r²SCAN run on Ti2PdPt (P4/mmm) finished: nearest neighbours (Ti–Pd) = 2.78 Å, nearest neighbours (Ti–Pt) = 2.78 Å